Si(100)-(2×1) with two H per dimer, one on each dimer atom, reaction Si-H* + Hf(MeCp)2Me(OMe) → Si-Hf(MeCp)2(OMe)* + CH4 (Hf(MeCp)2Me(OMe) = methoxo(methyl)bis(methylcyclopentadienyl)hafnium), A = 1.18 nm², P = 10 Pa by transition-state theory on ωB97M-V//r²SCAN+rVV10 (remark: r2SCAN+rVV10 missed its lab check on sticking probabilities; with estimated vibrations) -> log10 of the net rate per site in s⁻¹ at 150 °C, for this reaction in the absence of competing ones -12.1, log10 of the net rate per site in s⁻¹ at 250 °C, for this reaction in the absence of competing ones -10.1, log10 of the net rate per site in s⁻¹ at 350 °C, for this reaction in the absence of competing ones -8.8, log10 of the net rate per site in s⁻¹ at 450 °C, for this reaction in the absence of competing ones -7.7
SnS-structured monolayer SnTe, at +4% strain along the armchair axis with the other axis held, in a form with no polar shift, on the polar form's lattice by r²SCAN+rVV10 (remark: not checked against measurements) -> total energy with respect to the polar structure 74.13 meV per 4-atom cell